Simulation summary

Ba₂ZnGaN (P2₁/m, No. 11) was studied in r²SCAN+rVV10, where its Bader volume averaged over Ba sites equals 29.1 Å^3, its Bader volume averaged over Zn sites equals 21.9 Å^3, its Bader volume averaged over Ga sites equals 36.8 Å^3 and its Bader volume averaged over N sites equals 18.1 Å^3.
La₄CoAu₂ (C2/m, No. 12) was studied in r2SCAN meta-GGA, where its calculated electronic band gap E_g with SOC included equals 0.00 eV.
Ta₃C₂ (P-3m1, No. 164) was studied in r2SCAN meta-GGA, where its unscreened plasma frequency equals 4.42 eV, its rms electron group velocity at E_F equals 4.49 ×10⁵ m/s, its interconnect figure of merit ρλ equals 12.0 ×10⁻¹⁶ Ω m², its lowest free-carrier plasma energy equals 3.87 eV, its largest intraband plasma frequency equals 4.67 eV and its best-axis ρλ equals 10.9 ×10⁻¹⁶ Ω m².
Ti₂Ga₃Al (Cmmm, No. 65) was studied in r2SCAN meta-GGA, where its reflectivity (450 nm) equals 50 %, its reflectivity (550 nm) equals 54 %, its reflectivity (633 nm) equals 52 % and its reflectivity (650 nm) equals 52 %.
C₉H₁₆ClNO₅ (P-1, No. 2) was studied in HSE06 hybrid DFT, where its calculated band gap equals 4.8 eV.
Within r²SCAN+rVV10, C₆H₁₂N₂O₆P₂Zn₂ (P2₁/c, No. 14) is found to have an energy spacing of the two uppermost valence bands of 0.00 eV.
Sc4HfZr3 (C2/m) was studied in r2SCAN meta-GGA, where its average QTAIM charge of Sc equals 0.99 e, its average QTAIM charge of Hf equals -1.47 e and its average QTAIM charge of Zr equals -0.83 e.
Cu₃AgAu₄ (Pmma, No. 51) was studied in r2SCAN meta-GGA, where its copper 3d occupation number per atom equals 9.8, its copper 3d band centre (filled states only, Fermi level at zero) equals -2.42 eV, its silver 4d occupation number per atom equals 9.8, its silver 4d band centre (filled states only, Fermi level at zero) equals -4.90 eV, its gold 5d occupation number per atom equals 9.8 and its gold 5d band centre (filled states only, Fermi level at zero) equals -4.68 eV.